DFT-r2SCAN predicts that WMo (P21/m) has an average volume of tungsten atoms by Bader partitioning of 16.5 Å^3 and an average volume of molybdenum atoms by Bader partitioning of 15.1 Å^3.
r2SCAN+rVV10 predicts that YbRbBr3 (Pnma) has an average volume of rubidium atoms by Bader partitioning of 29.0 Å^3, an average volume of ytterbium atoms by Bader partitioning of 16.9 Å^3 and an average volume of bromine atoms by Bader partitioning of 41.2 Å^3.
r2SCAN+rVV10 predicts that Rb2BaMgCl6 (P21/c) has an average volume of rubidium atoms by Bader partitioning of 28.7 Å^3, an average volume of barium atoms by Bader partitioning of 26.7 Å^3, an average volume of magnesium atoms by Bader partitioning of 5.6 Å^3 and an average volume of chlorine atoms by Bader partitioning of 35.4 Å^3.
DFT-r2SCAN gives Rh5CsS8 (C2/m) an average volume of cesium atoms by Bader partitioning of 32.7 Å^3, an average volume of rhodium atoms by Bader partitioning of 14.1 Å^3 and an average volume of sulfur atoms by Bader partitioning of 20.6 Å^3.
DFT-r2SCAN gives Rh8Sn (I4/mmm) an average volume of rhodium atoms by Bader partitioning of 14.4 Å^3 and an average volume of tin atoms by Bader partitioning of 14.1 Å^3.
DFT-r2SCAN predicts that Sc6WSb2 (P-62m) has an average volume of scandium atoms by Bader partitioning of 13.4 Å^3, an average volume of tungsten atoms by Bader partitioning of 46.1 Å^3 and an average volume of antimony atoms by Bader partitioning of 40.0 Å^3.
r2SCAN+rVV10 predicts that ZnBa2As2 (Ibam) has an average volume of barium atoms by Bader partitioning of 29.4 Å^3, an average volume of zinc atoms by Bader partitioning of 14.6 Å^3 and an average volume of arsenic atoms by Bader partitioning of 38.8 Å^3.
r2SCAN+rVV10 gives La3SnTe2 (C2/c) an average volume of lanthanum atoms by Bader partitioning of 25.0 Å^3, an average volume of tin atoms by Bader partitioning of 45.1 Å^3 and an average volume of tellurium atoms by Bader partitioning of 43.4 Å^3.
DFT-r2SCAN gives Zr3NiAu2Al3 (P-62m) an average volume of zirconium atoms by Bader partitioning of 14.5 Å^3, an average volume of nickel atoms by Bader partitioning of 24.8 Å^3, an average volume of gold atoms by Bader partitioning of 29.9 Å^3 and an average volume of aluminum atoms by Bader partitioning of 10.3 Å^3.
r2SCAN+rVV10 predicts that C12H8CdN2O5 (P-1) has an average volume of nitrogen atoms by Bader partitioning of 12.9 Å^3, an average volume of hydrogen atoms by Bader partitioning of 5.0 Å^3, an average volume of cadmium atoms by Bader partitioning of 14.6 Å^3, an average volume of carbon atoms by Bader partitioning of 8.9 Å^3 and an average volume of oxygen atoms by Bader partitioning of 16.6 Å^3.
r2SCAN+rVV10 gives CrTlP2Se7 (C2) an average volume of thallium atoms by Bader partitioning of 33.8 Å^3, an average volume of chromium atoms by Bader partitioning of 10.8 Å^3, an average volume of phosphorus atoms by Bader partitioning of 14.9 Å^3 and an average volume of selenium atoms by Bader partitioning of 31.0 Å^3.
DFT-r2SCAN predicts that RbTeF6 (R-3m) has an average volume of rubidium atoms by Bader partitioning of 25.8 Å^3, an average volume of tellurium atoms by Bader partitioning of 10.4 Å^3 and an average volume of fluorine atoms by Bader partitioning of 17.1 Å^3.
DFT-r2SCAN gives V2TaAg2S6 (P-1) an average volume of silver atoms by Bader partitioning of 21.9 Å^3, an average volume of tantalum atoms by Bader partitioning of 11.8 Å^3, an average volume of vanadium atoms by Bader partitioning of 9.8 Å^3 and an average volume of sulfur atoms by Bader partitioning of 23.9 Å^3.
DFT-r2SCAN gives ZnCu7Si2 (I4/mmm) an average volume of copper atoms by Bader partitioning of 12.9 Å^3, an average volume of zinc atoms by Bader partitioning of 12.4 Å^3 and an average volume of silicon atoms by Bader partitioning of 13.7 Å^3.
r2SCAN+rVV10 gives Bi2Sc4SbSe (P2/m) an average volume of scandium atoms by Bader partitioning of 12.3 Å^3, an average volume of bismuth atoms by Bader partitioning of 39.1 Å^3, an average volume of antimony atoms by Bader partitioning of 37.9 Å^3 and an average volume of selenium atoms by Bader partitioning of 32.2 Å^3.
r2SCAN+rVV10 gives ordered CsI0.25Br0.75 (Cmmm) an average volume of cesium atoms by Bader partitioning of 41.4 Å^3, an average volume of iodine atoms by Bader partitioning of 61.3 Å^3 and an average volume of bromine atoms by Bader partitioning of 49.5 Å^3.